{"compound": "Ir(CH2CHCH2)3 adsorbed on the Ir (100) facet", "method": "rev-vdW-DF2", "minimum adsorbate–surface C–Ir distance [Å]": 2.13, "longest Ir–C bond in the adsorbed species [Å]": 2.45, "maximum C–C bond distance in the adsorbate [Å]": 1.50, "d(Ir–H) in the adsorbate [Å]": 1.95, "d(C–H) in the adsorbate [Å]": 1.16}